Simulation summary

Q: What does r²SCAN give for BaGe$_3$ in #194?
A: The shear modulus is 19 GPa and the Young's modulus is 48 GPa.

Task: estimate the r2SCAN+rVV10 result for YWB$_4$ in #55.
Answer: shear modulus 209 GPa and Young's modulus 482 GPa

Task: estimate the r2SCAN+rVV10 result for In$_3$GaSb$_4$ in #215.
Answer: shear modulus 25 GPa and Young's modulus 63 GPa

Task: estimate the r²SCAN result for LiSc$_3$Rh$_4$ in #166.
Answer: shear modulus 51 GPa and Young's modulus 136 GPa

Q: What does r²SCAN give for Hf$_2$VIr$_3$ in #166?
A: The shear modulus is 112 GPa and the Young's modulus is 293 GPa.

Q: What does r²SCAN give for Ho$_2$Re$_2$C$_3$ in #12?
A: The shear modulus is 106 GPa and the Young's modulus is 268 GPa.

Q: What does r2SCAN+rVV10 give for Sr$_8$PdN$_4$ in #166?
A: The shear modulus is 17 GPa and the Young's modulus is 44 GPa.

Task: estimate the r²SCAN result for LiNbO3-type PbZnO$_3$.
Answer: shear modulus 58 GPa and Young's modulus 153 GPa

Q: What does r²SCAN give for Lu6MoSb2 in P-62m?
A: The shear modulus is 42 GPa and the Young's modulus is 106 GPa.

Q: What does r²SCAN give for Y2TiN3 in P-3m1?
A: The shear modulus is 140 GPa and the Young's modulus is 340 GPa.

Q: What does r²SCAN give for V$_3$Si$_2$O$_8$ in #64?
A: The shear modulus is 100 GPa and the Young's modulus is 255 GPa.

Q: What does r²SCAN give for ScHfRuRh in #216?
A: The shear modulus is 83.8 GPa and the Young's modulus is 217 GPa.